DFT results

[r2SCAN+rVV10] wurtzite Al0.67Sc0.33N(0001) film sandwiched between two Pt(111) electrodes under short-circuit boundary conditions, 8 cation planes thick, ordered alloy with zigzag chains of the rarer cation, fcc Pt strained to fit the film, abrupt single-domain model, with Al in place of all the outermost cations at its top interface, polarized away from the top interface, planes counted from the interface that the polarization points away from (remark: not checked against measurements): out-of-plane polar cation–anion displacement in cation layer 7 = 0.51 Å, out-of-plane polar cation–anion displacement in cation layer 8 = 0.56 Å